First-principles data

crystal & symmetry & theory & calculated electronic band gap [eV] \\
\hline
cubic Sr$_2$FeCuO$_6$ & No. 225 & DFT (LDA) & 0.00 \\